Calculated properties

Ta10NbV (space group C2/m)
functional: PBE
remark: doubtful: it includes the strain energy of another functional's geometry
ΔH<sub>mix</sub> relative to Ta<sub>5</sub>Nb (P2/m) and Ta<sub>5</sub>V (P2/m): 1.837 meV/atom